DFT results

Within transition-state theory on ωB97M-V//r2SCAN+rVV10, the reaction [C7H5O2]* + Ru(tmm)(CO)3 → [C7H5O2]Ru(tmm)(CO)2* + CO (Ru(tmm)(CO)3 = tricarbonyl(trimethylenemethane)ruthenium) at a full inhibitor layer of benzoic acid (bound by PhCOOH + OH* → C7H5O2* + H2O; 3.4 per nm²), less one molecule per cell, on amorphous SiO$_2$ film surface with an areal OH density of 4.1/nm² (A = 1.45 nm², P = 10 Pa) (remark: not checked against measurements; one patch of a glass that a learned potential made; the slab has a lower form; with estimated vibrations) is found to have an E$_a$,des of the gaseous product at 250 °C (Arrhenius) of 0.10 eV and a common logarithm of k$_{des}$ in s⁻¹ for the volatile product at 250 °C of 12.0.
Within transition-state theory on rev-vdW-DF2//r2SCAN+rVV10, MoOCl4 adsorbed on a full inhibitor layer of butanethiol (bound by BuSH → C4H9S* + ½ H2; 6.1 per nm²) on bare tungsten(110) (in-plane cell area 1.48 nm²) (remark: not checked against measurements; each molecule is taken to wait as the bound ion; the adsorbed precursor is ionized, so this holds only at about one per cell; with estimated vibrations) is found to have an Arrhenius E$_a$ for molecular desorption at 400 °C of 1.40 eV, a log10 k$_{des}$ (k$_{des}$ in s⁻¹) for desorption of the intact molecule at 250 °C of 3.1, a log10 k$_{des}$ (k$_{des}$ in s⁻¹) for desorption of the intact molecule at 400 °C of 6.1 and a log10 k$_{des}$ (k$_{des}$ in s⁻¹) for desorption of the intact molecule at 550 °C of 8.0.